Computed values

At the HSE06 level, NaLuO2 (R-3m) shows a theoretical energy gap of 5.59 eV.
At the r2SCAN level, Pd$_{4}$Fe$_{3}$ (C2/m, no. 12) shows a total magnetic moment per atom of 1.51 Bohr magnetons per atom.
At the r2SCAN level, Hf3SnO8 (P2) (remark: without LO-TO splitting) shows a maximum zone-center phonon frequency (no LO-TO splitting) of 775 cm-1.
According to r2SCAN, GaCu$_{2}$Y$_{3}$ (P-3m1, no. 164) has a total magnetic moment per atom of 0.00 Bohr magnetons per atom.
According to r2SCAN, Zr$_{2}$PdTe$_{4}$ (C2/m, no. 12) has an average volume per atom of 26.8 Å^3/atom.
At the r2SCAN level, Au$_{3}$Ti (I4/mmm, no. 139) shows a ΔE$_{f}$ of -0.31 eV atom⁻¹.
According to r2SCAN, CrNa$_{2}$Ge$_{8}$Te$_{11}$ (P1, no. 1) has a ΔE$_{f}$ of -0.20 eV atom⁻¹.
According to r2SCAN+rVV10, Gd$_{2}$BaKONI$_{4}$ (C2/m, no. 12) has a crystal density of 5.29 g/cm3, an E$_{compound}$ − E$_{competing}$ phases of 94 meV atom⁻¹ and a crystal binding energy relative to isolated atoms of 4.65 eV atom⁻¹.